Simulation summary

crystal; system; method; result
an intermediate of the gas-phase ligand exchange Sc(CH3)2Cl + Al(CH3)3 → Sc(CH3)3 + Al(CH3)2Cl; singlet, with both the old and the new bonds; ωB97X-D3(BJ); "interatomic distance R(Sc-Cl) for the bond cleaved during the reaction 2.44 Å; Mayer bond order of the reaction's scissile Sc–Cl bond 0.62; interatomic distance R(Al-C) for the bond cleaved during the reaction 2.08 Å; Mayer bond order of the reaction's scissile Al–C bond 0.67; Sc-C bond distance (bond that forms during the reaction) 2.29 Å; Mayer bond order (MBO) of the Sc–C bond created during the reaction 0.52"
transition state of the gas-phase abstraction ScCp2Cl + SiH3 → ScCp2 + SiH3Cl; doublet reaction channel; ωB97X-D3(BJ); "r_Sc–Cl (breaking bond) 2.70 Å; Sc–Cl Mayer BO (bond being broken) 0.45; forming Si–Cl bond length 2.27 Å; Mayer bond index for the forming Si-Cl bond 0.69"